Computed values

crystal, space group, system, theory, computed min. direct gap [eV]
monoclinic SrMg4O5, C2/m, "+4.5% equibiaxial strain in (001), other strain components zero", HSE06, 4.454
orthorhombic Sc2TiO5, Cmcm, biaxially strained by +0.8% in the (001) plane, HSE06, 4.919
RuO4, C2/c, at 6 GPa, r2SCAN+D3(BJ), 2.414
monoclinic C6H8N2, P2_1/c, at 1.5 GPa, rVV10, 2.529